monoclinic KGdPdO3 (space group C2/m, No. 12), (1 0 0) slab, thickness t = 18.8 Å | PBEsol | net magnetization 1.2 Bohr magnetons per atom